CdSb$_2$ (space group Pna2$_1$, No. 33); r2SCAN; computed bandgap: 0.9 eV